DFT results

Formula & Symmetry & Case & Method & Remark & Result \\
\hline
CrBiF$_{6}$ & #148 & neutral bismuth antisite on the chromium site (BiCr), cell size N$_{atoms}$ = 32 & PBEsol & - & cell spin magnetic moment 9 μ_B; maximum site-projected spin moment 2.489 μ_B \\
MnFeGa12 & Amm2 & Zn substituting for Ga (next to 1 Fe and 10 Ga), 1 in 24 & LDA & doubtful: it includes the strain energy of another functional's geometry & substitutional energy -0.32 eV \\
AlIn$_{7}$As$_{5}$Sb$_{3}$ & #6 & neutral indium antisite on the arsenic site (InAs) (site 3 of 5), 32-atom cell, chemical potentials of the pure elements & PBEsol & - & E$_{f}$ 1.74 eV \\
Fe7GaAl4 & P-3m1 & - & mBEEF & - & total magnetic moment per atom 1.25 μB per atom \\